Calculated properties

crystal	space group	theory	remark	energy of mixing from Sr2ZrRuO6 and Ba2ZrRuO6 in the P4/mmm structure [meV/atom]
BaSrZrRuO6	Pmmm	LDA	doubtful: it includes the strain energy of another functional's geometry	0.532